First-principles data

Lu2CuAl (P4/mmm, #123)
functional: PBEsol
net magnetization: 0.0 μB per atom

Sn(SeO4)F2 (P4/n)
functional: r²SCAN+rVV10
ρ_calc: 3.57 g/cc
decomposition energy (negative if stable): 71 meV atom⁻¹
cohesive energy Ec: 3.82 eV atom⁻¹

C49 ZrSi2, (010)-oriented surface
functional: the study of adsorption in HSE06 (starting from r²SCAN's structures)
Ead of H using HSE06: -0.33 eV
Ead of N using HSE06: -0.75 eV
HSE06 adsorption energy difference ΔE_H* − ΔE_N*: 0.42 eV

HfPt7 (Fm-3m, #225)
functional: r2SCAN
calculated Eg: 0.0 eV

TlFe(CO3)(SeO3) (R3), (10-17) surface
functional: r²SCAN+U+rVV10
E_surf: 0.4 J m⁻²

Nb4Rh17Te4 (Cm, #8)
functional: r2SCAN
calculated Eg: 0.0 eV

Y3Pa3Hf2O16 (C222, #21)
functional: HSE06
calculated Eg^dir: 4.90 eV

Ba4Al6O12(O2) (Cmc21, #36)
functional: DD-r²SCANH with spin-orbit coupling
calculated Eg: 6.5 eV